First-principles data

Q: What does r2SCAN+rVV10 give for Co_2 on bare Si(100)-p(2×2) with tilted (buckled) dimers (unreacted with the surface) (remark: this method missed its lab check; an atom lies within the surface; the flat form isn't level)?
A: The energy of the heaped or upright form less the flat-lying form is 0.30 eV.

Q: What does r2SCAN+rVV10 give for P42/nmc-phase HfO2 with 6.25% W cation substitution compensated by vacancies on 3.12% of the cation sites (fully relaxed, single Hf29W2O64 SQS) (remark: the tetragonal cell is distorted, and is tetragonal only on average; the cell is held, and may deform if free)?
A: The Z*(W), mean is 6.50 e, the Z*(Hf), mean is 5.25 e and the Z*(O), mean is -2.58 e.